Simulation summary

[PET-OMAD-S (machine-learned potential)] Ta-Pd compound TaPd (P4/mmm): incompressibility = 194 GPa
[rVV10] ZrTeS4 (C2/m): calculated energy gap = 0.85 eV
[r²SCAN] InAl3N4 (P3m1): calculated lowest direct bandgap = 1.829 eV
[Stillinger-Weber (force field)] Hg4S2SeTe (I-42m): V/N = 27.8 Å3/atom
[PBEsol] BaSbO3 (R-3), -2.25% biaxial strain in the (11-20) plane, other dimensions held: E_strained − E_unstrained = 14.43 meV/atom, ⟨σ∥⟩ (tension positive) = -7.271 GPa
[LDA] MgNiP (magnesium nickel phosphide) (P4/nmm): elastic stiffness coefficient c33 = 215.0 GPa, elastic stiffness coefficient c44 = 66.90 GPa, Poisson's ratio from the Hill-averaged bulk and shear moduli = 0.285, aggregate compressional wave velocity VP = 6.615 km s⁻¹, aggregate shear-wave velocity VS = 3.627 km s⁻¹, Debye temperature derived from elastic moduli = 505.6 K
[WC] NiAlGe (F-43m), +1.6% uniaxial strain along [110]: density of states within about 0.2 eV of the Fermi energy = 0.345 states/eV per atom, average vF = 8.769 10⁵ m/s
[r²SCAN] Na2Rb2SSe (P4mm) (remark: doubtful): reciprocal of the direction-averaged inverse hole effective mass = 1.602 m₀
[PBEsol] Pt-Al-Ga compound Pt4AlGa3 (Im-3m) (remark: doubtful: the cell and its end members may not have kept one structure): energy relative to the composition-weighted average of PtAl and PtGa in their Pm-3m forms = 10.16 meV/atom
[rVV10] GeSb2Se4 (R-3m), -0.75% uniaxial strain along [0001]: calculated energy gap = 0.00 eV
[HSE06] RbKNaP (rubidium potassium sodium phosphide) (P6_3mc): V/N = 32.4 Å3/atom
[PBEsol] Ba2ZnTeO6 (Fm-3m): isotropic shear modulus μ (Hill approximation) = 62.15 GPa, E_VRH = 161.1 GPa, elastic stiffness coefficient c11 = 181.6 GPa, elastic stiffness coefficient c12 = 106.8 GPa, elastic stiffness coefficient c44 = 87.34 GPa
[HSE06+D3(BJ)] VTeSe (P2/m) (remark: doubtful: the cell and its end members may not have kept one structure): energy relative to the composition-weighted average of VTe2 and VSe2 in their P-3m1 forms = -18.43 meV/atom
[vdW-DF-C09] Sc-Zr-Sn compound ScZr3Sn2 (P-4m2): density of states within about 0.2 eV of the Fermi energy = 0.904 states/eV per atom
[rSCAN] KAgTe (potassium silver telluride) (P-6m2): calculated lowest direct bandgap = 0.849 eV
[PBEsol] NbSiC (P4/nmm): ρ0 × λ (∥ c) = 4.062 10⁻¹⁶ Ω m²
[LDA] SrCaHf2O6 (Imm2): calculated lowest direct bandgap = 4.001 eV
[r²SCAN] Ti2NiAl3 (P3m1): calculated energy gap = 0.00 eV
[rVV10] orthorhombic silicon disulfide, +3% uniaxial strain along [100], other dimensions held: E_strained − E_unstrained = 1.084 meV/atom, uniaxial stress σ (positive in tension) = 0.447 GPa
[OFR2] GaAlIn2SbAs3 (Pmm2): E_form = -0.32 eV atom⁻¹
[HSE06] Cu2CdGeSe3Te (Cm): calculated energy gap = 0.81 eV
[r²SCAN] Pb5ZnS5Te (Cm): reciprocal of the direction-averaged inverse hole effective mass = 0.349 m₀
[mBEEF] Sr2TiPbO6 (strontium titanium lead oxide) (Fm-3m): E_form = -2.62 eV atom⁻¹
[BEEF-vdW] Nb-Mo-Rh compound Nb3Mo2Rh (P4/mmm): density of states within about 0.4 eV of the Fermi energy = 0.752 states/eV per atom
[HISS] MgCd4Se2Te3 (R3m): calculated energy gap = 1.53 eV
[HSE06] Fe-Al-Ga compound FeAlGa (Fdd2) (remark: doubtful): conduction-band effective mass = 2.37 m₀
[r²SCAN] V2Ru3Zn (P4/mmm): ρ0 × λ (∥ c) = 184.1 10⁻¹⁶ Ω m²
[PBE0+SOC] InAl7As5P3 (R3m): V/N = 22.6 Å3/atom
[PBEsol] BaAl2H2 (barium aluminum hydride) (P-3m1), on the lattice of BaGa2H2 (remark: doubtful): unscreened plasma energy averaged over polarisation directions = 2.024 eV, basal-plane Drude plasma energy ħω_p = 2.130 eV, unscreened plasma frequency along c = 1.794 eV, (ρλ)_avg over directions = 74.25 10⁻¹⁶ Ω m², basal-plane ρλ = 67.16 10⁻¹⁶ Ω m², ρ0 × λ (∥ c) = 94.14 10⁻¹⁶ Ω m²
[LDA] MgCd2Zn3S6 (magnesium cadmium zinc sulfide) (P3m1): calculated energy gap = 1.37 eV
[LDA] InGa3Te3Se (P3m1): V/N = 28.7 Å3/atom
[PBEsol] Hg5SeTe4 (R3m) (remark: without LO-TO splitting): highest phonon wavenumber at q = 0 (without LO–TO splitting) = 158 cm⁻¹